When the reaction O-H* + Hf(MeCp)2Me(OMe) → O-Hf(MeCp)2(OMe)* + CH4 (Hf(MeCp)2Me(OMe) = methoxo(methyl)bis(methylcyclopentadienyl)hafnium) on 4H-SiC(0001), with one OH on each top Si atom (0.98 nm² cell, gas at 10 Pa) is calculated with transition-state theory on rev-vdW-DF2//r2SCAN+rVV10 (remark: this method missed its lab check on sticking probabilities; on the hexagonally stacked one of this polytype's two terraces; the saddle may be that of another motion), the Arrhenius activation energy of the reaction from the adsorbed state (250 °C) is 1.19 eV, the log10 of the rate constant of the reaction from the adsorbed state in s⁻¹ (250 °C) is -1.1, the log10 of the reverse rate constant in s⁻¹ (250 °C) is -3.8 and the log10 of the reaction probability per collision (250 °C) is -14.2.
When the reaction [C5H8N]* + Ru(tmm)(CO)3 → [C5H8N]Ru(tmm)(CO)2* + CO (Ru(tmm)(CO)3 = tricarbonyl(trimethylenemethane)ruthenium) at a full inhibitor layer of pentanenitrile (bound by BuCN → C5H8N* + ½ H2; 2.8 per nm²), less one molecule per cell, on clean TiN(100) (1.78 nm² periodic slab, gas held at 10 Pa) is calculated with transition-state theory on rev-vdW-DF2//r2SCAN+rVV10 (remark: not checked against measurements; a higher saddle may lie on the way; an unconfirmed saddle; with estimated vibrations), the Arrhenius activation energy of the reaction from the adsorbed state (250 °C) is 2.10 eV, the log10 of the rate constant of the reaction from the adsorbed state in s⁻¹ (250 °C) is -7.2, the log10 of the reverse rate constant in s⁻¹ (250 °C) is 9.3 and the log10 of the reaction probability per collision (250 °C) is -18.0.
We ran transition-state theory on rev-vdW-DF2//r2SCAN+rVV10 on the reaction HfCl4 → HfCl3* + Cl* at a full inhibitor layer of 1-hexene (bound by BuCHCH2 → C6H11* + ½ H2; 3.4 per nm²), less one molecule per cell, on W(110) (clean surface) (1.48 nm² periodic slab, gas held at 10 Pa) (remark: not checked against measurements; from a constrained structure, not a true saddle; the inhibitors move aside, over an unknown barrier; the top may be a constrained point on the way into the layer; with estimated vibrations) and found that its Arrhenius activation energy of the reaction from the adsorbed state (250 °C) is 0.17 eV.
We ran transition-state theory on rev-vdW-DF2//r2SCAN+rVV10 on the reaction Ru(chd)(CO)3 → Ru(chd)(CO)2* + CO* (Ru(chd)(CO)3 = tricarbonyl(1,3-cyclohexadiene)ruthenium) at a full inhibitor layer of acetylacetone (enol) (bound by Hacac → C5H7O2* + ½ H2; 2.7 per nm²), less one molecule per cell, on Cu(111) (clean surface) (1.48 nm² periodic slab, gas held at 10 Pa) (remark: not checked against measurements; the inhibitors move aside, over an unknown barrier; with estimated vibrations) and found that its Arrhenius activation energy of the reaction from the adsorbed state (250 °C) is 0.60 eV, its log10 of the rate constant of the reaction from the adsorbed state in s⁻¹ (250 °C) is 5.7, its log10 of the reverse rate constant in s⁻¹ (250 °C) is 4.8 and its log10 of the forward rate per site in s⁻¹, ignoring the reverse reaction (250 °C) is 0.2.